Computed values

* Ti at the Σ9 (111)/(-1-15)[1-10] asymmetric tilt grain boundary in fcc Cu, substituting for Cu 1.2 Å from the boundary plane, one solute atom per 1.00 nm²: r2SCAN meta-GGA (remark: this method missed its lab check) segregation energy relative to a substitutional site in bulk Cu (negative = favorable segregation) -0.24 eV